* Li2CaGeO4 (space group I-42m), (100) surface, 10.3 Å film: PBEsol specific surface energy 1.02 J/m^2
* LuOF (space group R-3m), (0001) surface, 18.6 Å film: PBEsol+D3(BJ) specific surface energy 1.58 J/m^2
* B20 NiSi(001) surface (space group P2_13), film thickness 4.5 Å: PBEsol specific surface energy 1.18 J/m^2
* In2GaAs3(100) surface (space group I-4m2), film thickness 4.2 Å: PBE (remark: doubtful: it includes the strain energy of another functional's geometry) specific surface energy 0.37 J/m^2
* NaIn(110) surface (space group Pm-3m), film thickness 8.0 Å: PET-OMAD-S (machine-learned potential) specific surface energy 0.37 J/m^2
* PtCuAl4 (space group P4/mmm), (101) surface, 13.4 Å film: PET-MAD-S 1.6 (machine-learned potential) specific surface energy 1.22 J/m^2
* ordered Mg0.8Cd0.2S(11-20) surface (space group R3m), film thickness 6.1 Å: MACE-MPA-0 (machine-learned potential) specific surface energy 0.55 J/m^2
* AuCuSn2 (space group Pnnm), (010) surface, 10.9 Å film: PET-OMat-S (machine-learned potential) specific surface energy 0.58 J/m^2
* Cu3Au-type MnPt3(111) surface, film thickness 6.7 Å: PBEsol specific surface energy 2.05 J/m^2
* NbW2Mo3(100) surface (space group C2/m), film thickness 4.7 Å: r2SCAN specific surface energy 4.08 J/m^2
* ordered AlP0.4As0.6(11-20) surface (space group R3m), film thickness 8.0 Å: vdW-DF2 (remark: doubtful: it includes the strain energy of another functional's geometry) specific surface energy 0.85 J/m^2
* BaCoNiAs2(100) surface (space group I-4m2), film thickness 6.1 Å: PET-OMat-S (machine-learned potential) specific surface energy 0.71 J/m^2
* Y2Ni2Ge(100) surface (space group Immm), film thickness 6.1 Å: PET-OMat-S (machine-learned potential) specific surface energy 1.27 J/m^2
* brookite TiO2 (space group Pbca), (010) surface, 13.9 Å film: rigid-ion Morse (force field) specific surface energy 2.01 J/m^2 [measured: TiO2 (brookite, Pbca): mean surface energy 1 J/m² (calorimetry)]
* Nb2RhGa(110) surface (space group Pmmm), film thickness 4.6 Å: PBE (remark: doubtful: it includes the strain energy of another functional's geometry) specific surface energy 1.58 J/m^2
* TiMo2RuN2(100) surface (space group Imm2), film thickness 8.3 Å: PBEsol specific surface energy 1.96 J/m^2